Within r2SCAN+rVV10, Bi3Te2Se2 (space group C2/m, no. 12) is found to have an ε′(633 nm) of 20 and an ε2 at 633 nm of 24.
Cu4Zn4Al (space group I4/mmm) was studied in r²SCAN, where its unscreened free-carrier plasma energy ħω_p equals 8.77 eV, its minimum unscreened ħω_p over polarizations equals 8.57 eV, its lowest plasmon frequency equals 12.91 eV, its −Re(ε)/Im(ε) at a wavelength of 633 nm equals 0.76, its percentage of solar radiation absorbed by an opaque slab equals 23 % and its daylight transmittance of a 10 nm film equals 20 %.
intermetallic Y3Ru2Ga9 (space group Immm, no. 71) was studied in r²SCAN, where its R at λ = 450 nm equals 52 %, its R at λ = 550 nm equals 55 %, its R at λ = 633 nm equals 55 % and its R at λ = 650 nm equals 54 %.
Within r2SCAN+U shifted to the HSE06 gap, LaMoP2O8 (space group P-3m1, no. 164) is found to have a direct absorption onset at α = 1 μm⁻¹ of 4.04 eV, a calculated absorption onset relative to the band gap of 0.43 eV, a direct absorption onset at α = 10 μm⁻¹ of 4.93 eV, a direct absorption coefficient at 589 nm of 0.00 per μm and a theoretical maximum power conversion efficiency of a 0.5 μm thick solar cell from direct absorption of 0.1 %.
Within HSE06, Mn2TlSbCl8 (space group C2/m, no. 12) is found to have a maximum absolute site-projected moment within Mn spheres of 4.29 μB.
Within r2SCAN+U, perovskite PuCrO3 is found to have a Nv at 300 K of 2.6e+20 cm⁻³, a VB1–VB2 splitting in the spin channel of the VBM of 0.00 eV and an absolute VBM↑–VBM↓ separation of 2.06 eV.
Zr3InN (space group P-1) was studied in r²SCAN, where its net magnetization equals 0.10 μ_B/atom.
intermetallic ScTiRh (space group P4/nmm, no. 129) was studied in r²SCAN, where its unscreened free-carrier plasma energy ħω_p equals 3.11 eV, its minimum unscreened ħω_p over polarizations equals 2.25 eV, its lowest plasmon frequency equals 12.26 eV, its −Re(ε)/Im(ε) at a wavelength of 633 nm equals 0.10, its percentage of solar radiation absorbed by an opaque slab equals 42 % and its daylight transmittance of a 10 nm film equals 23 %.
the rubidium neptunium oxide Rb5NpO5 (space group C2/m, no. 12) was studied in HSE06, where its calculated band gap equals 0.09 eV.
Within r²SCAN, intermetallic Sc3ZnGa (space group Cmcm, no. 63) is found to have an average atomic basin volume of scandium from Bader analysis of 14.5 Å³, an average atomic basin volume of zinc from Bader analysis of 25.1 Å³ and an average atomic basin volume of gallium from Bader analysis of 28.6 Å³.
ZnVAs2O7 (space group P21/c) was studied in r2SCAN+U, where its heat of formation equals -1.71 eV per atom.
NiRhF6 (space group Fm-3m) was studied in r2SCAN+U shifted to the HSE06 gap, where its direct absorption coefficient at 589 nm equals 1.2 per μm and its theoretical maximum power conversion efficiency of a 0.5 μm thick solar cell from direct absorption equals 7.0 %.
intermetallic Nb6Ir7Al16 (space group Fm-3m, no. 225) was studied in r²SCAN, where its shear modulus equals 100 GPa, its elastic modulus equals 256 GPa, its Poisson's ratio σ equals 0.28, its density ρ equals 8.81 g/cm3, its bulk modulus equals 189 GPa and its universal elastic anisotropy (AU) equals 0.16.
Within r²SCAN, BaPtAgSn2 (space group P4/nmm) is found to have a Sn 5s orbital occupancy per atom of 1.6, a normalized first moment of the occupied Sn 5s projected density of states about EF of -7.34 eV, a Sn 5p orbital occupancy per atom of 3.1 and a normalized first moment of the occupied Sn 5p projected density of states about EF of -2.57 eV.
AcCaPTe (space group R3m, no. 160) was studied in r2SCAN+rVV10, where its calculated band gap equals 1.27 eV.
Within r2SCAN+rVV10, intermetallic Y2Bi (space group P4/nmm, no. 129) is found to have a μ0M of 0.043 T and a spin polarisation P(EF) of 20 %.
WMn2 (space group P63/mmc) was studied in r²SCAN, where its heat of formation equals 0.10 eV per atom.
Within HSE06, CuNb2O6 (space group C2/m) is found to have a maximum absolute site-projected moment within Cu spheres of 0.76 μB.
Within r²SCAN, intermetallic LaCu4Ag8 (space group I4/mmm, no. 139) is found to have a La 5d orbital occupancy per atom of 2.3, a normalized first moment of the occupied La 5d projected density of states about EF of -2.75 eV, a La 4f orbital occupancy per atom of 0.2, a normalized first moment of the occupied La 4f projected density of states about EF of -2.50 eV, a Cu 3d orbital occupancy per atom of 9.8 and a normalized first moment of the occupied Cu 3d projected density of states about EF of -2.66 eV.
intermetallic SrLa2YFe (space group P4/mmm, no. 123) was studied in r²SCAN, where its Bader partial charge averaged over Sr sites equals 0.95 e, its Bader partial charge averaged over La sites equals 0.43 e, its Bader partial charge averaged over Y sites equals 0.42 e and its Bader partial charge averaged over Fe sites equals -2.18 e.
Within HSE06, C15H10MnO7 (space group C2/c, no. 15) is found to have a calculated smallest direct gap of 2.59 eV.
intermetallic Sr2AuZn3 (space group Fmmm, no. 69) was studied in r²SCAN, where its ε″ (interband, 0.5 eV) equals 63, its ε″ (interband, 0.75 eV) equals 26, its ε″ (interband, 1 eV) equals 12, its ε″ (interband, 1.25 eV) equals 15, its ε″ (interband, 1.5 eV) equals 17 and its ε″ (interband, 2 eV) equals 8.9.
Within r²SCAN, intermetallic MgAu2Zn4 (space group P4_2/mnm, no. 136) is found to have a Zn–Zn nearest-neighbor distance of 2.58 Å, a NN Au–Zn separation of 2.62 Å and a NN Mg–Au separation of 2.82 Å.
RhTi6S12 (space group C2/m) was studied in r²SCAN (remark: metallic, and in good metals electrons carry most of the heat), where its Pugh's ratio B/G equals 1.44, its speed of longitudinal sound waves equals 5.81 km s⁻¹, its shear-wave speed cs equals 3.49 km s⁻¹, its average acoustic velocity equals 3.86 km s⁻¹, its T_Debye equals 437 K and its lower limit of lattice thermal conductivity equals 1.0 W/mK.